- Na6OS5 [P31m, trigonal], -1.5% biaxial strain parallel to (0001), zero out-of-plane strain: HSE06@PBE computed band gap 2.07 eV
- ZnB2I8 [P-3m1]: HSE06@PBE computed band gap 1.07 eV